First-principles data

a-InGaZnO4 model prepared by cooling at 3 K/ps, O atom (bonded to 3 In; to 3 In and 1 Zn without the defect; 2.19 Å from the defect) at an O vacancy (charge +2; the missing O was bonded to 2 In, 1 Ga and 1 Zn; nearest metals In at 2.0 Å, Zn at 2.1 Å, Ga at 2.3 Å, In at 2.8 Å and In at 2.8 Å) by r2SCAN (remark: such values missed their lab check; a learned potential made the glass; includes a lasting rearrangement of the glass) => quadrupole coupling C_Q of ¹⁷O 5.24 MHz, field-gradient asymmetry η 0.23